amorphous SiO2 with 4.1 OH per nm², reaction WF6 → WF5* + F* at a full inhibitor layer of (dimethylamino)trimethylsilane (bound by SiMe3(NMe2) + H* → SiC3H9* + C2H7N; 2.8 per nm²), less one molecule per cell,, 1.45 nm² cell, gas at 10 Pa by transition-state theory on rev-vdW-DF2//r2SCAN+rVV10 (remark: not checked against measurements; an unconfirmed saddle; one patch of a glass that a learned potential made; the product can fall back, so it assumes a further step that takes 1 s; the slab has a lower form; with estimated vibrations) => log10 of net reaction events per site per second at 250 °C, disregarding competing reactions -9.9, log10 of net reaction events per site per second at 400 °C, disregarding competing reactions -10.9, log10 of net reaction events per site per second at 550 °C, disregarding competing reactions -11.5
β-Si₃N₄(0001) with surface group densities of 6.0 nm⁻² (OH) and 6.0 nm⁻² (NH), reaction O-H* + Ru(cymene)(chd) → O-Ru(cymene)(chd·H)* (Ru(cymene)(chd) = (1,3-cyclohexadiene)(p-cymene)ruthenium), 1.50 nm² surface unit cell, gas-phase pressure of 10 Pa by transition-state theory on optB88-vdW//r2SCAN+rVV10 (remark: r2SCAN+rVV10 missed its lab check on sticking probabilities; a lower path may exist; the product can fall back, so it assumes a further step that takes 1 s; the slab has a lower form) => log10 of net reaction events per site per second at 150 °C, disregarding competing reactions -10.2, log10 of net reaction events per site per second at 250 °C, disregarding competing reactions -11.4, log10 of net reaction events per site per second at 350 °C, disregarding competing reactions -12.2, log10 of net reaction events per site per second at 450 °C, disregarding competing reactions -12.8
clean Ru(0001) surface, reaction [C6H17N2Si]* + RuCpEt(CO)2 → [C6H17N2Si]Ru(C5H5)Et(CO)* + CO (RuCpEt(CO)2 = dicarbonyl(cyclopentadienyl)(ethyl)ruthenium) at a full inhibitor layer of bis(dimethylamino)dimethylsilane (bound by SiMe2(NMe2)2 → SiC6H17N2* + ½ H2; 1.9 per nm²), 1.57 nm² surface unit cell, gas-phase pressure of 10 Pa by transition-state theory on rev-vdW-DF2//r2SCAN+rVV10 (remark: not checked against measurements; an unconfirmed saddle; with estimated vibrations) => log10 of net reaction events per site per second at 150 °C, disregarding competing reactions -24.5, log10 of net reaction events per site per second at 250 °C, disregarding competing reactions -20.4, log10 of net reaction events per site per second at 350 °C, disregarding competing reactions -17.6
amorphous Al2O3 with 7.2 OH per nm², reaction [C5H9O2]* + MoCl5 → Cl* + [C5H9O2]MoCl4* at a full inhibitor layer of pivalic acid (bound by tBuCOOH + OH* → C5H9O2* + H2O; 3.6 per nm²), 1.11 nm² cell, gas at 10 Pa by transition-state theory on HSE06-D3(BJ)//r2SCAN+rVV10 (remark: not checked against measurements; from a constrained structure, not a true saddle; its electronic state is in doubt; one patch of a glass that a learned potential made; the final products' energy is unknown; the slab has a lower form; with estimated vibrations) => log10 of net reaction events per site per second at 250 °C, disregarding competing reactions -34.1, log10 of net reaction events per site per second at 400 °C, disregarding competing reactions -27.0, log10 of net reaction events per site per second at 550 °C, disregarding competing reactions -22.5